Calculated properties

| formula | symmetry | system | method | spin population summed over all Hf atoms [electrons] | spin population summed over all O atoms [electrons] | spin population summed over all Tc atoms [electrons] |
|---|---|---|---|---|---|---|
| monoclinic hafnium(IV) oxide | P2$_1$/c | substitutional Tc on the Hf site, charge +2, spin 1/2, about C1 symmetry | DD-PBE0 on HSE06 geometries | 0.02 | 0.18 | 0.81 |